We ran DFT-LDA on In<sub>3</sub>Al<sub>3</sub>NSb<sub>5</sub> in #156 and found that its average DOS within approximately ±0.4 eV of the Fermi level is 0.149 states/eV per atom.